DFT results

We ran MACE-MPA-0 (machine-learned potential) on CuHg2AlTe4 in I-42m and found that its bulk modulus is 40 GPa.
When GaAlPN in Pmm2 is calculated with HSE06 (remark: doubtful), the calculated smallest direct gap is 0.501 eV.
When CoCu5 in P4/mmm (+2.25% uniaxial strain along [001], other dimensions held) is calculated with r2SCAN, the net moment is 0.31 μB per atom.
We ran rigid-ion Morse (force field) on Mg2ZnO3 in I4/mmm (+2.4% uniaxial strain along [110], other dimensions held) and found that its energy relative to the unstrained cell is 4.515 meV/atom and its uniaxial stress, positive in tension is 6.081 GPa.